DFT results

Within HSE06 ΔSCF on r2SCAN+rVV10 geometries, an N atom (in C4H11HfN2; bonded to 2 C and Hf, and to Hf of the surface; N-C 1.46 to 1.48 Å, N-Hf 2.15 Å, N-surface Hf 2.27 Å) of the adsorbed product of the step O-Hf(NMe2)3* → O-Hf(NMe2)(NMeCH2)* + HNMe2 (earlier: Hf(NMe2)4 binds at O-H and loses NMe2 as HNMe2) on hydroxyl-covered monoclinic HfO₂(1̄11) with OH densities of 2.3 nm⁻² (terminal) and 2.3 nm⁻² (bridging) (coverage 0.76 per nm²) (remark: its lab check passed, but had no case like this; the product may have lower forms) is found to have a N 1s core-level binding energy (CLBE, from the surface's pre-adsorption vacuum level, aligned to one measured peak) of 402.93 eV.